Calculated properties

| Crystal | Theory | Rashba-like share of the spin pattern at the bottom of the conduction band (HSE06 hybrid functional) [%] | Valence-band-edge valley splitting calculated with HSE06 [meV] | Offset of the smallest direct gap above the band gap from the HSE06 hybrid functional with spin-orbit interaction [eV] |
|---|---|---|---|---|
| orthorhombic Bi<sub>2</sub>Se<sub>3</sub> | HSE06 with spin-orbit coupling | 0.00 | 0.000 | 0.00 |